Crystal; Space group; System; Functional; Remark; d(Si–C) to the closest C atom [Å]; k_stretch(Si–C) for the nearest C [eV/Å²]; Si–C distance (2nd to 4th nearest C atoms) [Å]; k_stretch(Si–C) for the 2nd–4th closest C atoms to Si [eV/Å²]; d(Si–C) for the 5th nearest C atom [Å]; Spring constant along the line from silicon to the 5th closest carbon atom [eV/Å²]
C; Fd-3m; interstitial Si, charge -1, 1 unpaired electron; DFT (PBEsol); from a small supercell, whose images affect the defect strongly; 1.64; 37.0; 1.73; 26.7; 1.77; 17.6